barium hafnium iridium oxide (Ba₂HfIrO₆) (Fm-3m) was studied in r²SCAN, where its electron occupation of the 5p subshell per barium atom equals 5.9, its band center ε_5p − E_F of occupied Ba states equals -11.97 eV, its electron occupation of the 5d subshell per hafnium atom equals 1.9, its band center ε_5d − E_F of occupied Hf states equals -4.51 eV, its electron occupation of the 5d subshell per iridium atom equals 6.7 and its band center ε_5d − E_F of occupied Ir states equals -3.56 eV.